Simulation summary

| compound | functional | remark | result |
|---|---|---|---|
| a-As–S (39 at.% As and 61 at.% S) | r²SCAN | a learned potential made the glass | static relative permittivity 8.20 |
| amorphous zirconium hafnium silicon oxide (Hf/(Zr+Hf+Si) = 0.25, Si/(Zr+Hf+Si) = 0.08) | r2SCAN with HSE06's shift | a learned potential made the glass | theoretical Eg (Tauc) 5.15 eV; refractive index n at λ = 633 nm 2.137 |
| a-La-Zr-Al-O-N (cation ratio La:Zr:Al = 44:35:21, N/(N+O) = 0.5) | r²SCAN | a learned potential made the glass | static relative permittivity 24.5 |
| a-Al-La-O-N (cation ratio Al:La = 63:37, N/(N+O) = 0.32) | r2SCAN+rVV10 | a learned potential made the glass | density (d) 4.629 g/cm3; modulus of elasticity 117 GPa; mean number of nearest neighbours around a cation 5.01; average bond length d_avg 2.163 Å; energy of formation from the elements -2.74 eV atom⁻¹ |